Computed values

Q: What does r²SCAN+rVV10 give for Ni$_2$Se$_2$BrCl (space group Pmm2, no. 25)?
A: The calculated monolayer band gap is 0.00 eV.

Task: estimate the r²SCAN+U+rVV10 result for Pu$_2$VCl$_8$ (space group C2/m, no. 12).
Answer: calculated monolayer band gap 0.55 eV and calculated lowest spin-allowed direct gap of the isolated layer 0.56 eV

Task: estimate the HSE result for Sc$_2$GeI$_2$ (space group R$\bar{3}$m, no. 166).
Answer: calculated monolayer band gap 0.46 eV

Q: What does HSE give for C$_2$H$_5$CuO$_4$P (space group P2$_1$/c, no. 14)?
A: The calculated monolayer band gap is 4.29 eV.

Task: estimate the HSE result for C$_{11}$H$_{16}$Cu$_3$N$_6$OS$_3$ (space group P$\bar{1}$, no. 2).
Answer: calculated monolayer band gap 1.82 eV

Task: estimate the HSE result for ordered SnSe$_{0.5}$S$_{1.5}$ (space group Pm, no. 6).
Answer: calculated monolayer band gap 1.89 eV

Task: estimate the HSE result for GdOBr (space group P4/nmm).
Answer: calculated monolayer band gap 5.94 eV

Task: estimate the HSE result for CaAgTeBr (space group R-3m).
Answer: calculated monolayer band gap 2.73 eV

Task: estimate the HSE result for MnGe$_6$Se$_8$ (space group R$\bar{3}$, no. 148).
Answer: calculated monolayer band gap 0.95 eV

Task: estimate the HSE result for PdPoBr$_2$ (space group P2$_1$/m, no. 11).
Answer: calculated monolayer band gap 1.59 eV

Q: What does HSE give for InHfF$_5$ (space group Immm, no. 71)?
A: The calculated monolayer band gap is 5.26 eV.

Q: What does r²SCAN+rVV10 give for Hf$_2$NbTe$_2$ (space group I4/mmm, no. 139)?
A: The calculated monolayer band gap is 0.00 eV.

Q: What does HSE give for TaOI$_2$ (space group C2/m, no. 12)?
A: The calculated monolayer band gap is 1.83 eV.

Q: What does HSE give for Ho(OH)$_2$Cl (space group P2$_1$/m, no. 11) (remark: 4f levels left out)?
A: The calculated monolayer band gap is 5.83 eV.

Q: What does HSE give for CH$_5$NTeZn (space group Pbca, no. 61)?
A: The calculated monolayer band gap is 3.60 eV.

Q: What does HSE give for Bi$_3$SbTe$_6$ (space group P2$_1$/m, no. 11)?
A: The calculated monolayer band gap is 0.77 eV.

Q: What does r²SCAN+rVV10 give for Ba8RhAu2 (space group C2/m)?
A: The calculated monolayer band gap is 0.00 eV.

Q: What does HSE give for C$_{14}$H$_{16}$CuN$_2$O$_6$ (space group P2$_1$/c, no. 14)?
A: The calculated monolayer band gap is 4.17 eV.

Q: What does HSE give for CdS$_2$O$_3$·2H$_2$O (space group P2$_1$/c, no. 14)?
A: The calculated monolayer band gap is 4.88 eV.

Q: What does HSE give for C$_4$H$_5$GdN$_2$O$_7$S (space group P2$_1$/c, no. 14)?
A: The calculated monolayer band gap is 4.78 eV.

Q: What does HSE give for Bi$_2$S$_3$ (bismuth sulphide) (space group R$\bar{3}$m, no. 166)?
A: The calculated monolayer band gap is 1.72 eV.

Q: What does r²SCAN+rVV10 give for CH5B9Br5Cs (space group P4/nmm)?
A: The calculated monolayer band gap is 3.95 eV and the calculated E$_g$,dir (monolayer) is 4.05 eV.

Q: What does HSE give for Re$_2$O$_5$(SO$_4$)$_2$ (space group Pbcm, no. 57)?
A: The calculated monolayer band gap is 3.72 eV.

Q: What does r²SCAN+rVV10 give for TaRuTe$_4$ (space group Pmn2$_1$, no. 31)?
A: The calculated monolayer band gap is 0.00 eV.

Q: What does HSE give for GaGeAsSe (space group P3m1)?
A: The calculated monolayer band gap is 2.36 eV.

Q: What does HSE give for BeGaI$_3$ (space group Ama2, no. 40)?
A: The calculated monolayer band gap is 3.69 eV.

Q: What does HSE give for Tl$_2$SnAs$_2$O$_6$ (space group P$\bar{3}$m1, no. 164)?
A: The calculated monolayer band gap is 4.32 eV.

Task: estimate the HSE result for NaCu2PaCl8 (space group P-1).
Answer: calculated monolayer band gap 2.08 eV

Q: What does r²SCAN+rVV10 give for Na2UI6 (space group R-3)?
A: The calculated monolayer band gap is 1.03 eV and the calculated E$_g$ (monolayer, with SOC) is 0.73 eV.

Q: What does r²SCAN+rVV10 give for La$_2$PbAt$_2$ (space group P$\bar{3}$m1, no. 164)?
A: The calculated monolayer band gap is 0.50 eV, the calculated E$_g$,dir (monolayer) is 0.64 eV and the calculated E$_g$ (monolayer, with SOC) is 0.13 eV.

Task: estimate the r²SCAN+rVV10 result for C8H16FeN4Na2O4S2 (space group P21/c).
Answer: calculated monolayer band gap 3.37 eV and calculated E$_g$,dir (monolayer) 3.38 eV

Q: What does HSE give for CeAg2I8 (space group C2/m)?
A: The calculated monolayer band gap is 1.54 eV.